Computed values

According to ωB97X-D3(BJ), the SiH$_2$Cl$_2$ + PH$_3$ → PH$_2$SiHCl$_2$ + H$_2$ TS (protolysis, gas phase) (singlet path) has a H-H distance (forming bond) of 1.22 Å and a H-H Mayer bond order (forming bond) of 0.26.
According to ωB97X-D3(BJ), the transition state of the gas-phase protolysis WH(CH3O)Cp2 + CH3OH → W(CH3O)2Cp2 + H2 (singlet path) has a H-H distance (forming bond) of 1.04 Å and a H-H Mayer bond order (forming bond) of 0.42.